Calculated properties

hexagonal GeO₂, Ag-on-Ge substitution / G0W0 from r2SCAN + r2SCAN relaxation energies (remark: less sure for a partly filled d or f shell; an unsure finite-size correction; the host's gap may be too narrow; not converged with the cell's size; not checked against measurements) / triple acceptor level (2-/3-) above Ev 5.43 eV
sapphire (Al₂O₃), vacant O site paired with a Ga-on-Al substitution, most stable geometry for each charge state / HSE (remark: its two charges lie on unlike sites or axes; not checked against measurements) / transition level (2+/0) above Ev 3.23 eV / pressure coefficient of the (+2/0) charge transition level with respect to the valence band edge -16 meV/GPa / pressure coefficient of the depth of the (+2/0) charge transition level below the conduction band edge 67 meV/GPa
4H-SiC in P6₃mc, hexagonal, vacant C site paired with a P-on-Si substitution, carbon and silicon sites both quasi-cubic, net magnetic moments of 1 and 0 μB for charge states +2 and +1 respectively, charge state +1 in a metastable configuration / HISS (remark: this method missed its lab check) / double donor level (2+/+) above Ev 1.28 eV / double donor level (2+/+) below Ec 2.40 eV
HfO₂ in Pca2₁, orthorhombic, Sc-on-Hf substitution paired with a N-on-O substitution, most stable geometry for each charge state / DD-r2SCAN (remark: its two charges lie on unlike sites or axes; not checked against measurements) / double donor level (2+/+) above Ev 2.12 eV / pressure coefficient of the (+2/+1) charge transition level with respect to the valence band edge 6 meV/GPa / pressure coefficient of the depth of the (+2/+1) charge transition level below the conduction band edge 5 meV/GPa
InGaZnO4 in P2/m, N on O's site next to a vacancy of Zn, with its cations ordered, on the O site with 3 In + 1 Zn neighbours at a mean 2.12 Å, and after taking an electron on the O site with 2 Ga + 2 Zn neighbours at a mean 1.99 Å, net spin 0 μB at charge +3 and 1 μB at charge +2 / HSE (remark: it has rearranged away from the named sites; the same atoms are lower as another defect) / triple donor level (3+/2+) above Ev 1.63 eV / triple donor level (3+/2+) below Ec 1.39 eV
monoclinic ZrO2 in P21/c, Sr on Zr's site next to a vacancy of O, in its lowest form at each charge / DD-r2SCAN (remark: not checked against measurements) / acceptor level (0/-) above Ev 4.65 eV / pressure coefficient of the (0/-1) charge transition level with respect to the valence band edge 2 meV/GPa / pressure coefficient of the depth of the (0/-1) charge transition level below the conduction band edge 0 meV/GPa
bixbyite In₂O₃, Au-on-In substitution, In site with O coordination number 6 and average bond distance 2.18 Å, supercell moment 0 μB for charge +2, 1 μB for charge +1 / HSE (remark: one charge is never the lowest (negative U)) / double donor level (2+/+) above Ev 1.44 eV / double donor level (2+/+) below Ec 1.17 eV